## Nb4TeS (Imma)
LDA results
remark: doubtful: it includes the strain energy of another functional's geometry
energy of mixing ΔE_mix (reference states: Nb₂Te and Nb₂S, both in space group P4/nmm): -1.490 meV/atom